Crystal & Case & Functional & Remark & Work function Φ [eV] \\
\hline
Nb2 S3 Te1 & 2D sheet & mBEEF & doubtful & 6.13 \\
WMo2ReS8 (tungsten molybdenum rhenium sulfide) & 2D sheet, uniaxial strain of +2% parallel to the shortest primitive vector, no Poisson relaxation & PBEsol & - & 4.06 \\
HfZrTaS6 (hafnium zirconium tantalum sulfide) & 2D sheet, +2.4% in-plane biaxial strain & LDA & - & 5.48 \\
Ge2 S3 Te1 & 2D sheet & SCAN+rVV10 & - & 5.41 \\
Re1 S3 Se1 W1 & 2D sheet, uniaxial strain of +1% parallel to the shortest primitive vector & PBEsol & doubtful & 4.16 \\
S1 Se3 Ti2 & 2D sheet & LDA & - & 5.65 \\
TaSSe & sheet, on the lattice of MoSSe & LDA & doubtful & 5.79 \\
niobium disulphide & 2D sheet & MS2 & - & 5.41 \\
Re2MoS6 & sheet & LDA & - & 4.32 \\
NbMoS4 (niobium molybdenum sulfide) & 2D sheet, +1% in-plane biaxial strain & PBEsol & - & 6.07 \\
Ge1 Sc2 Se4 & 2D sheet & LDA & doubtful & 5.39 \\
TaMoS2Se2 & sheet, +4% uniaxial strain along a shortest lattice vector & BEEF-vdW & doubtful & 6.15 \\
Ge1 Se1 Te1 & 2D sheet, -0.5% in-plane biaxial strain & PBEsol & doubtful & 5.07 \\
Hf1 S2 Se2 Ta1 & 2D sheet, +1.2% in-plane biaxial strain & r2SCAN & - & 5.04 \\
NbSnSe4 (niobium tin selenide) & 2D sheet, +3% in-plane biaxial strain & LDA & - & 5.83 \\
TaS2 & sheet, +2.4% uniaxial strain in its plane, at right angles to a shortest lattice vector, other dimensions held & PBEsol & - & 5.99 \\
S3 Sn1 Te1 Ti1 & 2D sheet & r2SCAN & doubtful & 5.77 \\
cobalt(II) chloride & 2D sheet & LDA & - & 6.14 \\
S3 Se1 Sn1 W1 & 2D sheet & r2SCAN+rVV10 & doubtful & 5.64 \\
Sn2NbS6 (tin niobium sulfide) & 2D sheet & MS0 & - & 5.73 \\
S1 Se3 Sn1 Zr1 & 2D sheet, +2% in-plane uniaxial strain perpendicular to the shortest lattice vector, other dimensions fixed & PBEsol & doubtful & 5.88 \\
Ti2MoS6 & sheet, on the lattice of W2MoS6 & r2SCAN & - & 6.03 \\
PdNb2Se6 & sheet & rev-vdW-DF2 & - & 5.32 \\
MoSn3Se8 (molybdenum tin selenide) & 2D sheet & PBEsol+SOC & not the ground state & 5.46 \\